Computed values

Compound, Symmetry, Method, Mean atomic volume [Å³/atom]
Ca7AgNb8F48, "P-1, no. 2", DFT (r2SCAN), 18.8
Mg5AgGa2, Pbam, DFT (r2SCAN), 19.3